DFT results

## Ru3Pt2Ag [Cm, No. 8], +1% biaxial strain in the (001) plane, other dimensions held
r²SCAN results
average nearest-neighbor distance ⟨dNN⟩: 2.653 Å
minimum first-shell coordination distance d_min of Pt: 2.623 Å
maximum distance from Pt to its first-shell neighbors: 2.870 Å

## Nb5CrMn4 [P4/mmm, No. 123], -4.5% biaxial strain in the (001) plane
GGA-PBEsol results
cell volume per atom: 13 Å^3/atom

## Ba2MgB2O6 [R-3m, No. 166]
DD-r²SCANH results
calculated Eg: 8.1 eV

## Mg4MnCd3S4Te4 [Cm], +1.5% uniaxial strain along [010]
TASK results
largest on-site spin moment: 4.548 Bohr magnetons

## Ga4SeS3 [C2/m], C2/m order with 44% unlike pairs
rev-vdW-DF2 results
ΔEf: -0.7 eV atom⁻¹

## rhombohedral As2Te3, +2.25% biaxial strain in the (0001) plane
r²SCAN+D3(BJ) results
total energy per atom referenced to zero strain: 7.613 meV/atom
average of the two in-plane principal stresses (tension taken as positive): 1.876 GPa

## FeAl2 [Fddd, No. 70]
PBE0 results
calculated direct band gap: 1.946 eV

## ScAgZnAl [F-43m, No. 216], on the lattice of ScCuZnAl
HSE06 results
D(E) averaged from about 0.2 eV below to about 0.2 eV above EF: 0.237 states/eV per atom
average Fermi velocity: 9.839 10⁵ m/s
arithmetic mean of the Voigt and Reuss shear moduli: 53.59 GPa
Young's modulus (Voigt–Reuss–Hill average): 142.7 GPa
C11: 174.3 GPa
C12: 123.8 GPa

## Cr2Ru3Rh3Hg4 [Pmmm, No. 47]
GGA-PBEsol results
calculated Eg: 0.0 eV

## CS2 [Pa-3, No. 205]
r²SCAN+rVV10 results
ρ_calc: 2.853 g cm⁻³
average nearest-neighbor distance ⟨dNN⟩: 2.142 Å
lattice parameter a: 5.618 Å
closest interatomic contact involving carbon: 2.373 Å
experimental value: CS2 (phase not stated): density 1.5539 g/cm³ (157.5 K)

## HgIn4Sb4Se [R3m, No. 160]
PET-OMat-S (machine-learned potential) results
cell volume per atom: 36 Å^3/atom

## LiS [P63/mmc]
MACE-MPA-0 (machine-learned potential) results
arithmetic mean of the Voigt and Reuss shear moduli: 16.83 GPa
Young's modulus (Voigt–Reuss–Hill average): 43.27 GPa
C11: 58.58 GPa
C12: 29.85 GPa
C13: 7.10 GPa
C33: 98.54 GPa